Within HSE06+D3(BJ), TlAlPAs in P3m1, no. 156 is found to have a computed energy gap of 0.49 eV.

A (110) film of IrAl (about 11 Å thick, with Zr for the outermost Al) was studied in PBE, where its workfunction equals 3.81 eV.